FeCs2Se2O6 in No. 166 by PBEsol -> lowest optical phonon at the zone centre (negative if imaginary) 63.54 cm⁻¹
Pt12Cr in No. 204 by PBEsol (remark: not the ground state) -> lowest optical phonon at the zone centre (negative if imaginary) 65.97 cm⁻¹
Al6Co5Ag in No. 65 by SevenNet-l3i5 (machine-learned potential) -> lowest optical phonon at the zone centre (negative if imaginary) 90.79 cm⁻¹
Ga4ZnAu3Sr2 in No. 115 by r²SCAN -> lowest optical phonon at the zone centre (negative if imaginary) 22.49 cm⁻¹
In3PAs2 in P4/mmm by MACE-MPA-0 (machine-learned potential) -> lowest optical phonon at the zone centre (negative if imaginary) -70.94 cm⁻¹
Cu8Ru in No. 139 by PET-OMat-S (machine-learned potential) -> lowest optical phonon at the zone centre (negative if imaginary) 132.2 cm⁻¹
AlNaSiSe4 in No. 82 by SevenNet-0 (machine-learned potential) -> lowest optical phonon at the zone centre (negative if imaginary) 56.05 cm⁻¹
InSc2S in No. 160 by MACE-MPA-0 (machine-learned potential) -> lowest optical phonon at the zone centre (negative if imaginary) 83.02 cm⁻¹
AgIn3P2Te2 in P-4m2 by SevenNet-l3i5 (machine-learned potential) -> lowest optical phonon at the zone centre (negative if imaginary) 28.71 cm⁻¹
Pt3RuSr2Si4 in No. 115 by PET-OMat-S (machine-learned potential) -> lowest optical phonon at the zone centre (negative if imaginary) 66.54 cm⁻¹
C16H20S2 in No. 2 by rVV10 (remark: doubtful: the cell isn't fully relaxed) -> lowest optical phonon at the zone centre (negative if imaginary) 50.21 cm⁻¹
SnTi7 in No. 139 by r²SCAN (remark: doubtful) -> lowest optical phonon at the zone centre (negative if imaginary) 77.21 cm⁻¹
ordered Hg0.5Cd0.5S0.75Te0.25 in No. 99 by MACE-MPA-0 (machine-learned potential) -> lowest optical phonon at the zone centre (negative if imaginary) 16.95 cm⁻¹
SnNi5As2 in No. 71 by PBEsol -> lowest optical phonon at the zone centre (negative if imaginary) 77.06 cm⁻¹
AlFeMnMo in No. 216 by PET-OMat-S (machine-learned potential) -> lowest optical phonon at the zone centre (negative if imaginary) 173.5 cm⁻¹
hexagonal-diamond Ge in No. 194 by LDA -> lowest optical phonon at the zone centre (negative if imaginary) 47.57 cm⁻¹
Ga4BP5 in R3m by PBEsol -> lowest optical phonon at the zone centre (negative if imaginary) 60.79 cm⁻¹
InHf2Ge in No. 123 by PET-OMat-S (machine-learned potential) -> lowest optical phonon at the zone centre (negative if imaginary) 52.46 cm⁻¹
ZrPb2O4 in No. 139 by SevenNet-l3i5 (machine-learned potential) -> lowest optical phonon at the zone centre (negative if imaginary) -110.2 cm⁻¹
SnZnPb2Te4 in No. 160 by PET-OMAD-S (machine-learned potential) -> lowest optical phonon at the zone centre (negative if imaginary) 24.44 cm⁻¹
cooperite (PtS), +1.5% isotropic strain within the (001) plane by WC -> lowest optical phonon at the zone centre (negative if imaginary) 104.9 cm⁻¹
ordered CaZn2Al0.5Ga1.5 in No. 21 by PET-OMat-S (machine-learned potential) -> lowest optical phonon at the zone centre (negative if imaginary) 52.49 cm⁻¹
Sn2GeSiO8 in I-4 by rigid-ion Morse (force field) -> lowest optical phonon at the zone centre (negative if imaginary) 44.80 cm⁻¹
CS14 in No. 166, P = 4.5 GPa by PET-OMat-S+D3(BJ) (machine-learned potential) -> lowest optical phonon at the zone centre (negative if imaginary) -40.48 cm⁻¹
Cd2Ta5C3 in No. 166 by PET-OMAD-S (machine-learned potential) -> lowest optical phonon at the zone centre (negative if imaginary) 36.38 cm⁻¹
PbMgS2 in No. 26 by SevenNet-l3i5 (machine-learned potential) -> lowest optical phonon at the zone centre (negative if imaginary) 21.41 cm⁻¹
Mn2Au3 in I4/mmm by PBEsol -> lowest optical phonon at the zone centre (negative if imaginary) 72.56 cm⁻¹
CdNa2SiS4 in No. 121 by PET-MAD-S 1.6 (machine-learned potential) -> lowest optical phonon at the zone centre (negative if imaginary) 58.22 cm⁻¹
RhFe4Cr in No. 216 by LDA (remark: doubtful) -> lowest optical phonon at the zone centre (negative if imaginary) 101.5 cm⁻¹
HgSnPbSe3 in No. 44 by SevenNet-0 (machine-learned potential) -> lowest optical phonon at the zone centre (negative if imaginary) -54.67 cm⁻¹
Sn2PtLa in No. 11 by SevenNet-0 (machine-learned potential) -> lowest optical phonon at the zone centre (negative if imaginary) 32.83 cm⁻¹
Pd6Ta7 in No. 166 by EAM (force field) -> lowest optical phonon at the zone centre (negative if imaginary) 28.24 cm⁻¹